First-principles data

Ti5Ta3C4 (Cm), Si substituting for C (next to 2 Ta and 4 Ti), 1 in 8; GGA-PBEsol; density of states N(E) averaged over approximately EF ± 0.4 eV: 0.662 states/eV per atom
Pd7PtGe4Si4 (#8), far pair; r²SCAN+D3(BJ); density of states N(E) averaged over approximately EF ± 0.4 eV: 0.249 states/eV per atom
lanthanum ruthenium nickel silicide (La2RuNi3Si4) (#115); GGA-PBEsol; density of states N(E) averaged over approximately EF ± 0.4 eV: 0.499 states/eV per atom; arithmetic mean of the Voigt and Reuss shear moduli: 80.55 GPa; Hill Young's modulus EH: 203.2 GPa; c11: 255.3 GPa; c12: 82.11 GPa; c13: 101.0 GPa
delta-AuSn (#194); LDA; density of states N(E) averaged over approximately EF ± 0.4 eV: 0.326 states/eV per atom
Au-Zn-Pd-In compound AuZnPd2In2 (#8); GGA-PBEsol; density of states N(E) averaged over approximately EF ± 0.4 eV: 0.269 states/eV per atom
Ru-Cu-Al compound RuCu3Al4 (#123); GGA-PBEsol; density of states N(E) averaged over approximately EF ± 0.4 eV: 0.342 states/eV per atom
Ti-Ru-Pd compound Ti8Ru3Pd (#123), neutral V_Ru center (site 2 of 2), 48-atom cell; r²SCAN+SOC; density of states N(E) averaged over approximately EF ± 0.4 eV: 0.865 states/eV per atom
Y-Ni-Sn compound Y3NiSn5 (#157), neutral V_Sn center (10-fold site), 27-atom cell; LDA; density of states N(E) averaged over approximately EF ± 0.4 eV: 0.601 states/eV per atom
GeTiTe3, neutral V_Te center in a sheet, 30-atom cell; GGA-PBEsol; density of states N(E) averaged over approximately EF ± 0.4 eV: 0.642 states/eV per atom; spin polarization ratio near the Fermi energy: 10.34 %; total magnetic moment per cell: 1.142 μB; max. atomic spin moment ms: 0.313 μB
NiAs-type AlAs, O_As center, 1 in 18; r²SCAN; density of states N(E) averaged over approximately EF ± 0.4 eV: 0.125 states/eV per atom
Nb-Mo-W compound Nb10MoW (#12); r²SCAN; density of states N(E) averaged over approximately EF ± 0.4 eV: 1.138 states/eV per atom
barium copper aluminum silicide (BaCuAlSi2) (#119), Sn_Si center, 1 in 10; GGA-PBEsol; density of states N(E) averaged over approximately EF ± 0.4 eV: 0.275 states/eV per atom